Simulation summary

We ran r²SCAN on Nb$_6$InAl (space group Pm$\bar{3}$, cubic) and found that its formation energy is -0.1 eV/atom.
When MnOs (space group Pmma, orthorhombic) is calculated with r²SCAN, the magnetic moment per atom is 0.0 μ_B/atom.
We ran r²SCAN on pyrochlore erbium hafnate and found that its mass density is 9.51 g/cm^3 and its formation energy with respect to competing phases is 61 meV atom⁻¹.
When NaScP2O7 (space group P21/c) is calculated with r2SCAN+rVV10, the elongation of the equilibrium crystal shape is 1.17, the equilibrium crystal shape (ECS) flatness is 1.078, the largest {hkl} Wulff area fraction is 53 %, the area-averaged γ of the equilibrium crystal shape (ECS) is 0.84 J m-2, the 5 nm particle formation energy is -2.781 eV/atom and the ECS sphericity is 0.85.
When Cu$_2$Ga$_2$TeS$_3$ (space group C2, monoclinic) is calculated with HSE06, the magnetic moment per atom is 0.0 μ_B/atom.
We ran HSEsol on CsAuSnSe3 (space group C2/m) and found that its calculated E$_g$ is 2.0 eV.
We ran learned potential, on a structure that it relaxed and DFT didn't on Co$_2$ZrAl (110) (space group Fm$\bar{3}$m, cubic) (slab: large) and found that its carbon adsorption energy predicted by a machine-learning interatomic potential on a structure optimised by the potential rather than by DFT is 0.978 eV, its CH$_3$ adsorption energy from a machine learning potential (structure relaxed with that potential, not DFT) is 0.15 eV and its machine-learning force field (MLFF) ΔE$_{ads}$(C) − ΔE$_{ads}$(CH$_3$) after MLFF relaxation with no DFT refinement is 0.83 eV.
We ran HSE06 on double perovskite strontium magnesium tungstate (space group I4/m, tetragonal) and found that its n-type Fermi surface complexity factor N$_v$*K* from HSE06 is 4.5, its smallest principal electron effective mass (HSE06) is 0.96 mₑ, its effective mass m* of electrons along the axis of largest mass from the HSE06 hybrid functional is 1.94 mₑ, its minimum vertical separation between the two lowest conduction bands near the CBM (HSE06) is 0.03 eV, its assured electron Fermi-surface complexity factor N$_v$*K* at the HSE06 level is 1.5 and its assured HSE06 electron DOS effective mass is 2.49 mₑ.
We ran r²SCAN on Pu$_2$Si$_3$ (space group Cmcm, orthorhombic) and found that its largest site-resolved magnetic moment is 5.06 μB, its saturation magnetization is 0.00 T, its absolute spin polarisation at the Fermi level is 0.00 % and its ferromagnetic stabilization energy relative to the lowest competing magnetic order is -96 meV per magnetic atom.
We ran the study of a defect in HSE06 (with r2SCAN's lattice and size correction) on a H interstitial in Rb$_2$LiPO$_4$ (space group Cmc2$_1$, orthorhombic) and found that its HSE06 donor ionization energy is 2.28 eV, its E$_A$ − E$_{VBM}$ of the defect (HSE06) is 4.07 eV, its HSE06-calculated depth ΔE of the deepest defect level from the closer of E$_c$ and E$_v$ is 2.28 eV and its formation energy of interstitial H⁺ at the valence band maximum (HSE06, relative to H$_2$ gas) is -1.29 eV.
We ran r2SCAN+rVV10, without spin-orbit coupling, averaged at 300 K, over all directions on YCuTe$_2$ (space group P3m1, trigonal) and found that its mean hole effective mass m$_h$* is 0.44 mₑ.
When PbSn$_3$O$_5$ (space group P2$_1$, monoclinic) is calculated with r²SCAN, the mass density is 7.11 g/cm^3, the formation energy with respect to competing phases is 409 meV atom⁻¹ and the cohesive energy E$_c$ is 4.13 eV/atom.
We ran r²SCAN on ZrGeO4 (space group I41/a) and found that its calculated minimum direct band gap is 4.73 eV.
When Ne$_{63}$Cl (space group Fm$\bar{3}$m, cubic) is calculated with rev-vdW-DF2 (remark: the magnetic order is undecided), the magnetic moment per atom is 0.0 μ_B/atom.
When DyHfF$_7$ (space group P2$_1$, monoclinic) is calculated with r²SCAN, the volume is 15 Å^3/atom.
We ran r²SCAN on YNiIn2 (space group Cmcm) and found that its bulk modulus B$_0$ is 89 GPa.